Simulation summary

[HSE06 on r2SCAN geometries] elemental silicon (Fd-3m), Cu_Si at the 90° Shockley partial, Burgers vector 1/6⟨112⟩, line along ⟨110⟩, glide plane (111), core structure: glide set, with the double-period reconstruction, one defect per 15.4 Å of line (remark: not checked against measurements): lowest-formation-energy charge state in the dislocation core, E_F at midgap = -1 e, lowest-formation-energy charge state in the bulk crystal, E_F at midgap = -1 e, (+1/-1) transition level above the bulk valence band maximum for the defect at the dislocation core = 0.24 eV, Fermi level above the bulk VBM at which the defect in the bulk changes between charge states +1 and 0 = 0.17 eV, Fermi level above the bulk VBM at which the defect in the bulk changes between charge states 0 and -1 = 0.45 eV, Fermi level above the bulk VBM at which the defect in the bulk changes between charge states -1 and -2 = 0.97 eV
[PBEsol on r2SCAN geometries] added Ga atom in a-Ta3N5, Fermi level at mid-gap (remark: not checked against measurements; a learned potential made the glass): most stable charge state = 3 e
[r2SCAN+rVV10 on r2SCAN geometries] isolated Mg atom dissolved in borosilicate glass (B/Si = 4/15), Fermi level at mid-gap (remark: not checked against measurements; the glass is a bond-switching model): most stable charge state = 2 e
[HSE06 on r2SCAN geometries] indium monophosphide (F-43m), Se_P at the In core of the 30° Shockley partial dislocation, Burgers vector 1/6⟨112⟩, line along ⟨110⟩, glide plane (111), core structure: glide set, with its core atoms paired along the line, one defect per 16.7 Å of line (remark: not checked against measurements): lowest-formation-energy charge state in the dislocation core, E_F − E_V = 65% of E_g = 1 e, ground-state charge of the defect in bulk material away from the dislocation, Fermi level 65% of the gap above the valence band edge = 1 e
[r2SCAN+rVV10 on r2SCAN geometries] added In atom in a-TiO2, Fermi level at mid-gap (remark: not checked against measurements; a learned potential made the glass): most stable charge state = 3 e
[HSE06 on r2SCAN geometries] aluminium antimonide (F-43m), Te_Sb at the Sb core of the 90° Shockley partial dislocation, Burgers vector 1/6⟨112⟩, line along ⟨110⟩, glide plane (111), core structure: glide set, with the double-period reconstruction, one defect per 17.5 Å of line (remark: not checked against measurements): lowest-formation-energy charge state in the dislocation core, E_F at midgap = -2 e, lowest-formation-energy charge state in the bulk crystal, E_F at midgap = 1 e
[HSE06 on r2SCAN geometries] added Zn atom in a-La2Si2O7, Fermi level at mid-gap (remark: not checked against measurements; a learned potential made the glass): most stable charge state = 2 e
[r²SCAN] added Li atom in a-TiSi2O6, Fermi level at mid-gap (remark: not checked against measurements; a learned potential made the glass): most stable charge state = 1 e
[HSE06 on r2SCAN geometries] zinc telluride (F-43m), H interstitial at the Zn-core 30° Shockley partial dislocation, Burgers vector 1/6⟨112⟩, line along ⟨110⟩, glide plane (111), core structure: glide set, unreconstructed, one defect per 17.3 Å of line (remark: not checked against measurements): lowest-formation-energy charge state in the dislocation core, E_F at midgap = -1 e, lowest-formation-energy charge state in the bulk crystal, E_F at midgap = 1 e, Fermi level above the bulk VBM at which the defect in the bulk changes between charge states +1 and -1 = 1.14 eV
[PBEsol on r2SCAN geometries] an extra Y atom in hydrogenated amorphous silicon, with 10% H, Fermi level at mid-gap (remark: not checked against measurements; a learned potential made the glass): most stable charge state = 1 e
[r²SCAN] an extra Ta atom in organosilicate glass (SiCOH) with CH2 as a quarter of its bridges, Fermi level at mid-gap (remark: not checked against measurements; the glass is a bond-switching model; no lower charge was tried): most stable charge state = 0.00 e
[DD-PBE0 on r2SCAN geometries] added Hf atom in a-InGaZnO4, Fermi level at mid-gap (remark: not checked against measurements; a learned potential made the glass; the cell was lower at charge +3, which isn't counted): most stable charge state = 4 e
[r²SCAN] added Ir atom in a-ZnSnO3, Fermi level at mid-gap (remark: not checked against measurements; a learned potential made the glass): most stable charge state = 3 e
[HSE06 on r2SCAN geometries] zinc monoxide (P6_3mc), interstitial sodium at an undissociated basal-plane screw dislocation, Burgers vector 1/3⟨11-20⟩, line along ⟨11-20⟩, core structure: shuffle set, in the middle of a six-membered ring, one defect per 12.9 Å of line (remark: not checked against measurements): lowest-formation-energy charge state in the dislocation core, E_F at midgap = 1 e, lowest-formation-energy charge state in the bulk crystal, E_F at midgap = 1 e
[DD-PBE0 on r2SCAN geometries] extra Sn atom in OSG (SiCOH) with a CH3:Si ratio of 1:3, Fermi level at mid-gap (remark: not checked against measurements; the glass is a bond-switching model; a higher charge may be more stable; no lower charge was tried): most stable charge state = 1 e
[HSE06 on r2SCAN geometries] gallium mononitride (P6_3mc), substitutional Cr on the Ga site at a pure-edge threading dislocation (b = a), Burgers vector 1/3⟨11-20⟩, line along [0001], glide plane (1-100), core structure: 8 ring, one defect per 10.4 Å of line (remark: not checked against measurements): lowest-formation-energy charge state in the dislocation core, E_F at midgap = 0.00 e, lowest-formation-energy charge state in the bulk crystal, E_F at midgap = 1 e, (+1/0) transition level above the bulk valence band maximum for the defect at the dislocation core = 1.55 eV, (0/-1) transition level above the bulk valence band maximum for the defect at the dislocation core = 2.57 eV, (-1/-2) transition level above the bulk valence band maximum for the defect at the dislocation core = 2.67 eV, Fermi level above the bulk VBM at which the defect in the bulk changes between charge states +1 and 0 = 2.01 eV
[HSE06 on r2SCAN geometries] ZnS (F-43m), Cl on S's site at the perfect screw dislocation, Burgers vector 1/2⟨110⟩, line along ⟨110⟩, core structure: shuffle set, in the middle of a six-membered ring, one defect per 15.2 Å of line (remark: not checked against measurements): lowest-formation-energy charge state in the dislocation core, E_F at midgap = 1 e, lowest-formation-energy charge state in the bulk crystal, E_F at midgap = 1 e, (+1/-1) transition level above the bulk valence band maximum for the defect at the dislocation core = 2.84 eV
[HSE06 on r2SCAN geometries] extra Co atom in OSG (SiCOH) with a CH3:Si ratio of 1:3, Fermi level at mid-gap (remark: not checked against measurements; the glass is a bond-switching model; a higher charge may be more stable): most stable charge state = 1 e
[HSE06 on r2SCAN geometries] gallium monoarsenide (F-43m), N_As at the As core of the 90° Shockley partial dislocation, Burgers vector 1/6⟨112⟩, line along ⟨110⟩, glide plane (111), core structure: glide set, with the double-period reconstruction, one defect per 16.0 Å of line (remark: not checked against measurements): lowest-formation-energy charge state in the dislocation core, E_F at midgap = 0.00 e, lowest-formation-energy charge state in the bulk crystal, E_F at midgap = 0.00 e, (0/-2) transition level above the bulk valence band maximum for the defect at the dislocation core = 0.75 eV
[HSE06 on r2SCAN geometries] aluminium arsenide (F-43m), Mn_Al at the Al core of the 90° Shockley partial dislocation, Burgers vector 1/6⟨112⟩, line along ⟨110⟩, glide plane (111), core structure: glide set, with the double-period reconstruction, one defect per 16.1 Å of line (remark: not checked against measurements): lowest-formation-energy charge state in the dislocation core, E_F at midgap = 1 e, lowest-formation-energy charge state in the bulk crystal, E_F at midgap = -1 e, Fermi level above the bulk VBM at which the defect in the bulk changes between charge states +1 and 0 = 0.03 eV, Fermi level above the bulk VBM at which the defect in the bulk changes between charge states 0 and -1 = 0.34 eV
[DD-PBE0 on r2SCAN geometries] an extra Ni atom in amorphous ZnSnO3, Fermi level at mid-gap (remark: not checked against measurements; a learned potential made the glass): most stable charge state = 2 e
[HSE06 on r2SCAN geometries] SiC (F-43m), interstitial F at the perfect screw dislocation, Burgers vector 1/2⟨110⟩, line along ⟨110⟩, core structure: glide set, reconstructed with a double period, one defect per 12.3 Å of line (remark: not checked against measurements): lowest-formation-energy charge state in the dislocation core, E_F at midgap = 1 e, lowest-formation-energy charge state in the bulk crystal, E_F at midgap = 1 e, Fermi level above the bulk VBM at which the defect in the bulk changes between charge states +1 and -1 = 1.15 eV
[r2SCAN+rVV10 on r2SCAN geometries] added La atom in a-In2O3, Fermi level at mid-gap (remark: not checked against measurements; a learned potential made the glass): most stable charge state = 3 e
[DD-PBE0 on r2SCAN geometries] isolated Rh atom dissolved in borosilicate glass (B/Si = 4/15), Fermi level at mid-gap (remark: not checked against measurements; the glass is a bond-switching model): most stable charge state = 1 e
[r2SCAN+rVV10 on r2SCAN geometries] an extra Rh atom in amorphous Zr2Al2O7, Fermi level at mid-gap (remark: not checked against measurements; a learned potential made the glass): most stable charge state = 1 e
[HSE06 on r2SCAN geometries] amorphous silicon oxycarbide with 9% C and without H, containing one interstitial Mg atom, Fermi level at mid-gap (remark: not checked against measurements; the glass is a bond-switching model; no lower charge was tried): most stable charge state = 0.00 e
[r²SCAN] sp²-bonded amorphous BN with a single Co interstitial, Fermi level at mid-gap (remark: not checked against measurements; the glass is a bond-switching model; no lower charge was tried; the guest binds to a flaw of the glass in some cells): most stable charge state = -1 e
[r2SCAN+rVV10 on r2SCAN geometries] Sc_i in a-SiN:H ([H] = 20 at.%), Fermi level at mid-gap (remark: not checked against measurements; the glass is a bond-switching model; the guest binds to a flaw of the glass in some cells): most stable charge state = 1 e
[r²SCAN] interstitial Sn in PSG, P/Si = 0.125, Fermi level at mid-gap (remark: not checked against measurements; the glass is a bond-switching model; no lower charge was tried): most stable charge state = 0.00 e
[HSE06 on r2SCAN geometries] cadmium(II) telluride (F-43m), N_Te at the Cd core of the 30° Shockley partial dislocation, Burgers vector 1/6⟨112⟩, line along ⟨110⟩, glide plane (111), core structure: glide set, unreconstructed, one defect per 18.5 Å of line (remark: not checked against measurements): lowest-formation-energy charge state in the dislocation core, E_F at midgap = -1 e, lowest-formation-energy charge state in the bulk crystal, E_F at midgap = -1 e
[r2SCAN+rVV10 on r2SCAN geometries] added La atom in a-CaMgSi2O6, Fermi level at mid-gap (remark: not checked against measurements; a learned potential made the glass): most stable charge state = 3 e
[r2SCAN+rVV10 on r2SCAN geometries] an extra Pt atom in amorphous Si2N2O, Fermi level at mid-gap (remark: not checked against measurements; a learned potential made the glass; the guest binds to a flaw of the glass in some cells): most stable charge state = 0.00 e